{"compound": "CaMgSi2O6 (amorphous)", "system": "reaction Mg-O + HF → Mg-F + H-O of one molecule with one Mg-O bond, at one 1.91 Å bond picked for a low product, with the attacked Mg bonded to 5 O, and the leaving O to 1 Si, 1 Mg and 1 Ca at angles of 98° and 123° to the bond", "method": "r2SCAN+rVV10", "remark": "this method missed its lab check on reaction energies; a learned potential made the glass; other bonds change too; the search is unsure in glasses with a metal; the molecule falls apart with no barrier; the attacked bond doesn't fully break", "ΔrG at 25 °C and gas partial pressures of 1 bar each [eV]": -1.37, "ΔrG at 400 °C and gas partial pressures of 1 bar each [eV]": -0.79, "ΔrG at 900 °C and gas partial pressures of 1 bar each [eV]": -0.05}
{"compound": "a-Al2O3 functionalized with OH at 7.2 groups/nm²", "system": "N atom (bonded to 2 C and Hf; one of 3 alike) of intact adsorbed Hf(NEtMe)4, at a coverage of 0.45/nm²", "method": "HSE06 ΔSCF on r2SCAN+rVV10 geometries", "remark": "not checked against measurements; one small patch, and a learned potential made the glass; the surface is metastable, as it has a lower form; at best metastable, as a reacted form is lower", "change in N 1s binding energy from its value for N bonded to 2 C and one Hf in tetrakis(ethylmethylamido)hafnium(IV) vapour [eV]": 0.12}
{"compound": "initially clean Mo(100) after adsorption of 1.3 Br atoms per nm²", "system": "in-plane supercell area: 0.79 nm2", "method": "r2SCAN+rVV10", "remark": "a rebuilt layer, which a real surface needn't reach; r2SCAN+rVV10's magnetism here may be an artefact; this method missed its lab check on level shifts", "electronic work function [eV]": 4.11, "work-function difference, modified minus unmodified surface [eV]": -0.04}
{"compound": "α-quartz GeO2", "space_group": "P3_121, #152", "system": "Y-on-Ge substitution (Y(Ge)), charge +2, spin 3/2, about C1 symmetry, nucleus: O with 1 Ge at 1.82 Å and 1 Y at 2.39 Å, 2.9 Å from the atom with the most spin", "method": "HSE", "remark": "a lower, rearranged state exists; a state with opposed spins is lower; the ground state is unsure", "¹⁷O HFC principal value Aii (lowest in magnitude) [MHz]": 26.4, "oxygen-17 hyperfine interaction tensor eigenvalue with the middle absolute value [MHz]": 27.9, "¹⁷O principal hyperfine coupling constant (largest in magnitude) [MHz]": -107, "core spin-polarisation contribution to A_iso(¹⁷O) [MHz]": 38.6}
{"compound": "amorphous Ga-Zn oxide (Ga:Zn = 1:2)", "system": "O atom (bonded to 2 Ga and 1 Zn; to 2 Ga and 2 Zn without the defect; 2.46 Å from the defect) at an O vacancy (charge +2; the missing O was bonded to 2 Ga and 2 Zn; nearest metals Zn at 2.1 Å, Ga at 2.5 Å, Ga at 2.6 Å, Ga at 2.6 Å and Zn at 2.7 Å)", "method": "LAK on r2SCAN geometries", "remark": "such values missed their lab check; a learned potential made the glass", "¹⁷O quadrupole coupling constant (C_Q) [MHz]": 4.56}
{"compound": "gas-phase addition pathway from WOCl4 + H2S to W(OH)(SH)Cl4", "method": "PBE0-D3(BJ)//ωB97X-D3(BJ)", "remark": "not checked against measurements", "activation enthalpy ΔH‡ at 298 K for the singlet pathway from isolated reactants [kJ mol⁻¹]": 90.8}
{"compound": "an antiparallel bilayer of MgCl2 on SnS2 sliding from AbC AcB to AbC BaC stacking", "system": "sites lettered from the bottom, anions in capitals, strained to a common lattice", "method": "r2SCAN+rVV10", "remark": "not checked against measurements", "a-axis lattice constant [angstrom]": 3.640, "SnS2 layer strain (biaxial) [%]": -0.41, "MgCl2 layer strain (biaxial) [%]": 0.76, "change in electrostatic potential difference across the slab (vacuum above minus vacuum below) [mV]": 12.6, "half the magnitude of the change in 2D out-of-plane polarization on switching [pC/m]": 0.056, "interlayer binding energy per area in AbC AcB stacking [meV/Å^2]": 12.49}
{"compound": "adsorbed K atom (K_ad) on free-standing monolayer 1T-HfSe2", "method": "rev-vdW-DF2", "remark": "depends on the cell's size; not checked against measurements", "binding energy of the free neutral atom to the sheet (positive if bound) [eV]": 2.58}
{"compound": "ZrHfO4", "space_group": "Pc, #7", "system": "Al-on-Zr substitution neighboring an Al-on-Zr substitution (Al(Zr)–Al(Zr)), polar orthorhombic phase, Hf and Zr in alternate (001) planes, charge -1, spin 1/2, about C1 symmetry, nucleus: O with 1 Al at 1.87 Å and 1 Hf at 2.21 Å, with the most spin", "method": "HSE", "remark": "this charge is never the stable one", "¹⁷O A_iso [MHz]": -48.8, "anisotropic ¹⁷O hyperfine coupling constant b (A∥ = a + 2b) [MHz]": -116, "eQV_zz/h at the ¹⁷O nucleus [MHz]": -12.4, "electric field gradient asymmetry parameter": 0.50, "local spin population from Voronoi analysis [electrons]": 0.749, "s-orbital spin population in the atom's PAW sphere [electrons]": 0.012}
{"compound": "LaAl2", "space_group": "Fd-3m, #227", "system": "random vacancies on the Al sublattice, 5.9 defects per 100 lattice sites, i.e. 9% of the Al sublattice, static lattice, directionally averaged", "method": "r2SCAN + Kubo-Greenwood on PBEsol geometries", "residual resistivity ρ0 [μΩ-cm]": 105, "residual resistivity per unit defect concentration [μΩ cm per % of sites]": 18}
{"compound": "reaction Pt(acac)2(g) + 6 O2(g) → Pt(s) + 6 CO2(g) + 4 CO(g) + 7 H2(g)", "system": "acac: acetylacetonate", "method": "r2SCAN+rVV10//rev-vdW-DF2", "remark": "this method missed its lab check, putting depositions too far uphill", "ΔE_elec of reaction [eV]": -17.32, "Gibbs reaction energy at 200 °C, all gases at 1 bar each [eV]": -25.08, "Gibbs reaction energy at 300 °C, all gases at 1 bar each [eV]": -26.39, "Gibbs reaction energy at 400 °C, all gases at 1 bar each [eV]": -27.72}
{"compound": "amorphous In-Ga-Zn oxide (In:Ga:Zn = 1:2:1)", "system": "18 Zn atoms, defect-free, quenched sample 7", "method": "HSE06 on r2SCAN geometries", "remark": "such values missed their lab check; a learned potential made the glass", "site-averaged absolute value of C_Q for ⁶⁷Zn (all Zn sites) [MHz]": 22.3, "mean absolute ⁶⁷Zn C_Q of the 15 ZnO4 sites [MHz]": 22.4}